transition-state theory on ωB97M-V//r2SCAN+rVV10 run on amorphous HfO2 with 6.7 OH/nm², tricarbonyl(trimethylenemethane)ruthenium adsorbed on a full inhibitor layer of (dimethylamino)trimethylsilane (bound by SiMe3(NMe2) + H* → SiC3H9* + C2H7N; 2.5 per nm²), 10 Pa gas pressure, 1.19 nm² cell (remark: not checked against measurements; one patch of a glass that a learned potential made; with estimated vibrations) finished: log10 θeq of the intact molecule at 250 °C, neglecting reactions = -6.6
scalar-relativistic CCSD(T) run on isolated La⁰–Ta⁰ atom pair, collision treated classically, repulsive wall only, lowest state found, as a function of relative translational energy (remark: not checked against measurements) finished: momentum-transfer cross section at 100 eV = 5.64 Å², momentum-transfer cross section at 300 eV = 3.72 Å², momentum-transfer cross section at 1000 eV = 2.15 Å²
DFT (r2SCAN) run on amorphous indium gallium zinc oxide with an atomic ratio of In:Ga:Zn = 4:2:3, O atom (bonded to 2 In, 1 Ga and 1 Zn at 1.89 to 2.26 Å), pristine, quenched model 4 (remark: such values missed their lab check; a learned potential made the glass) finished: ¹⁷O QCC (C_Q) = 2.67 MHz, quadrupolar asymmetry parameter ηQ = 0.86
HSE06 on r2SCAN geometries run on gallium zinc oxide (amorphous, 1 Ga per 1 Zn), O atom (bonded to 4 Ga; 3.07 Å from the defect) at an O vacancy (charge 0; the missing O was bonded to 1 Ga and 2 Zn; nearest metals Ga at 1.4 Å, Zn at 1.6 Å, Zn at 2.2 Å, Ga at 3.1 Å and Ga at 3.5 Å) (remark: such values missed their lab check; a learned potential made the glass) finished: ¹⁷O QCC (C_Q) = 3.11 MHz
r2SCAN+rVV10 run on bare NiSi(010) surface, indexed in Pnma with b as the shortest axis, removal of one surface atom as Ni(g), lateral cell area of 1.13 nm² (remark: not checked against measurements; an upper bound) finished: lowest removal energy found among the sites, with any ligands supplied by the surface = 5.79 eV
B2GP-PLYP-D3(BJ)//ωB97X-D3(BJ) run on gaseous W(OMe)2, name: dimethoxotungsten (remark: not checked against measurements; a ground state's spin is unsure; the ion is at best metastable) finished: adiabatic EA = -0.11 eV
ωB97M-V//ωB97X-D3(BJ) run on gas-phase dissociative ionization e⁻ + MoOCl(OiPr) → MoO(OiPr) + Cl⁺ + 2 e⁻ (remark: not checked against measurements) finished: 0 K thermochemical threshold energy = 17.36 eV
r2SCAN-D4/SMD//B3LYP-D4 with no outer waters run on aqueous conversion of [Cd(C2H3O2)(H2O)6]⁺ (pentagonal bipyramidal, singlet, ligand bound by 1 carboxyl O) to [Cd(C2H3O2)(H2O)5]⁺ (octahedral, singlet, ligand bound by 1 carboxyl O), balanced by liquid water; ligand, in any protonation state: acetate (remark: not checked against measurements) finished: standard free energy change ΔG° at 25 °C = -10.5 kJ/mol
rev-vdW-DF2 run on SiI3CH2CHCH2* → CH2CHCH2* + SiI3* step on the Si-terminated PtSi(011) surface, indexed with b < a < c (remark: this method missed its lab check; a much lower path may exist; only an estimate, as no saddle converged) finished: intrinsic activation energy of the surface step, from the adsorbed reactant = 1.40 eV, apparent activation energy relative to the gas-phase reactant = -0.63 eV
transition-state theory on HSE06-D3(BJ)//r2SCAN+rVV10 run on SiOCH, modeled as methylated amorphous SiO2 with 2.8 Si-CH3 and 1.4 OH per nm², reaction [C2H3O2]* + Ru(dmpd)2 → dmpd* + [C2H3O2]Ru(dmpd) (Ru(dmpd)2 = bis(2,4-dimethylpentadienyl)ruthenium) at a full inhibitor layer of acetic acid (bound by AcOH + OH* → C2H3O2* + H2O; 0.7 per nm²), 10 Pa gas pressure, 1.45 nm² cell (remark: not checked against measurements; a higher saddle may lie on the way; a spectator ligand has slipped on or left its metal; from a constrained structure, not a true saddle; one patch of a glass that a learned potential made; the by-product is still bonded; the slab may have a lower form; with estimated vibrations) finished: lg(r_net / s⁻¹) per site, competing pathways excluded, T = 150 °C = -40.3, lg(r_net / s⁻¹) per site, competing pathways excluded, T = 250 °C = -32.8, lg(r_net / s⁻¹) per site, competing pathways excluded, T = 350 °C = -27.6
harmonic transition-state theory on optB88-vdW//rev-vdW-DF2 run on WO2Cl2(ads) → WOCl2(ads) + O(ads) on Si-terminated tetragonal WSi2(112) (remark: the same calculation in rev-vdW-DF2 missed its lab check on barriers; the surface itself rearranges; an earlier saddle may be higher; it probably has a faster way to split) finished: log10 of the backward rate constant in site⁻¹ s⁻¹ at 300 °C and unit coverages = 6.3
LAK on r2SCAN geometries run on melt-quenched amorphous InGaZnO4 (quench rate 3 K/ps), O atom (bonded to 1 In and 2 Ga at 1.83 to 2.13 Å), pristine, quenched model 1 (remark: such values missed their lab check; a learned potential made the glass) finished: ¹⁷O QCC (C_Q) = 5.70 MHz